{"compound": "TaPd5Al4", "space_group": "P4/mmm", "system": "(1 0 1)-oriented surface, 5.8 Å film", "method": "DFT (r2SCAN)", "work function [eV]": 4.2}
{"compound": "Mg3Y3Ir2Au", "system": "(10-10) film, about 13 Å thick (on the ordered crystal's own axes), with Sc for the outermost Y", "method": "BLYP", "work function [eV]": 2.3}